| compound | symmetry | case | method | remark | electron effective mass m* [m0] | experiment |
|---|---|---|---|---|---|---|
| Y2In2Sc4Al3GaN12 | C2 | - | GGA-PBE | doubtful | 0.55 | - |
| Mn2NbVO7 | Cm | - | r2SCAN+rVV10 | - | 2.32 | - |
| WMo2S3Se3 | Cm | - | optB86b-vdW | doubtful | 0.59 | - |
| RbKS3 | Cmc2_1 | - | revTPSS | - | 0.64 | - |
| BiSbSTe2 | R3m | - | PBE+D3(BJ) | - | 0.17 | - |
| Mo2SSe2Te | P21/m | sheet, 1 layer | r2SCAN+D3(BJ) | - | 0.55 | - |
| Si3As3N | P6_3/m | - | r²SCAN | - | 0.30 | - |
| Zn2TeSe | Pmc2_1 | - | GGA-PBEsol | - | 0.09 | - |
| Ga2SeS | P63mc | - | GLLB-SC | doubtful | 0.50 | - |
| β-V2O5 | - | - | r²SCAN | doubtful | 1.10 | - |
| Ge2SeTe | P2_1/m | - | GLLB-SC | - | 0.25 | - |
| Cd2Hg2Mg3ZnSe8 | Cm | - | GGA-PBE | - | 0.09 | - |
| KZnF3 fluoroperovskite | - | - | SCAN | - | 0.46 | - |
| rhombohedral Bi2Te3 | R-3m | - | rev-vdW-DF2 | doubtful: the gap is so narrow that the bands may be inverted | 0.09 | electron mass 0.58 m_e (tetradymite, density-of-states) |
| GaAl5As2P4 | Pm | - | GGA-PBEsol | doubtful | 0.32 | - |
| Cd3ZnTe2Se2 | Amm2 | - | AM05 | - | 0.07 | - |
| KNaLi6Pb2O8 | P1 | - | DFT-LDA | - | 0.42 | - |
| PbGe3STeSe2 | Pm | - | GLLB-SC | - | 0.36 | - |
| Ge2NPO | Cc | - | GGA-PBEsol | - | 0.26 | - |
| Al4AsPSb2 | P-42m | - | r2SCAN+D3(BJ) | - | 0.22 | - |
| ZrGe2Si3N8 | R-3m | - | revPBE | - | 0.23 | - |
| MgIn6HfO12 | C2 | - | GGA-PBE | - | 0.24 | - |
| SbPO4 | P2_1/m | nanosheet, 2-layer slab | PBE+D4 | - | 3.18 | - |
| Bi2Sb2SeSTe4 | - | nanosheet | GGA-PBE | - | 0.10 | - |
| Ga3Al5As8 | Cm | - | GGA-PBE | - | 0.07 | - |
| SnGeSi8C10 | C222 | - | PW91 | - | 0.32 | - |
| Ga8Se5Te2S | - | sheet | MS2 | - | 0.21 | - |
| Al3Ga3P2As3Sb | Cm | - | SCAN | - | 0.20 | - |
| Yb4SeS3 | Pm-3m | - | r2SCAN+rVV10 | - | 0.34 | - |
| Ge4SnSiN8 | Pm | - | PBEsol+D3(BJ) | - | 0.26 | - |
| ZnAl2Se4 | C2 | - | r²SCAN | - | 0.21 | - |
| ScSbSe2Te | R3m | - | PBE+D3(BJ) | - | 0.54 | - |